r²SCAN gives La-substituted wurtzite GaN (8.33% cation-site substitution) (ε = +3% (biaxial), (0001) film, Ga$_{44}$La$_4$N$_{48}$ SQS supercell, collective wurtzite-to-wurtzite inversion via the layered-hexagonal geometry) (remark: the same calculation in r2SCAN+rVV10 missed its lab check; real films switch at far lower fields) an intrinsic coercive field for forward switching, from the steepest slope of the energy path of 32.7 MV/cm and an intrinsic coercive field for backward switching, from the steepest slope of the energy path of 32.6 MV/cm.
ωB97M-V//r2SCAN+rVV10 gives the reaction Si* + F* + H(Me2amd)(g) → Si(Me2amd)* + HF(g) (Me2amd = N,N'-dimethylacetamidinate) at a top Si atom (originally bonded to 3 O and 1 F) on α-cristobalite SiO$_2$(101) with 4.9 F atoms per nm² (1.63 nm² slab cell) (remark: not checked against measurements) a reaction energy of ligand uptake of 0.65 eV.
TASK on r2SCAN geometries predicts that the anti-phase boundary on the (110) plane in CdSe (F-43m, no. 216) (sheared in-plane away from the ideal structure, repeat length 30 Å) (remark: not checked against measurements) has a computed band-gap shrinkage of 1.148 eV, a valence-band offset relative to the perfect crystal (positive when the edge is higher) of 0.917 eV and an E$_{CBM}$ − E$_{CBM}$(perfect crystal) of -0.231 eV.
PBEsol on r2SCAN geometries gives one impact of a neutral 25 eV Ne atom on GaN(0001), with three Cl for every four top Ga atoms (incident along the normal, on a line that passes 1.42 Å from Cl 1.8 Å above the top and 0.16 Å from Ga 0.1 Å below the top, slab at 0 K, at the moment of the greatest force on the projectile) (remark: not checked against measurements; one trajectory, not a mean) a system potential energy measured from that of the unperturbed target and the free projectile of 9.76 eV.